Compound & System & Functional & Remark & Binding energy per atom against isolated adatoms (positive if bound) [eV] & Energy to detach one atom as an isolated adatom [eV] & Binding energy per atom against free atoms (positive if bound) [eV] \\
\hline
In_5 on the α-cristobalite SiO$_{2}$(101) surface, surface F concentration 4.9 nm⁻² & lowest form found, unreacted with the surface & PBEsol & the same calculation in r2SCAN+rVV10 missed its lab check & 1.39 & 1.89 & 1.55 \\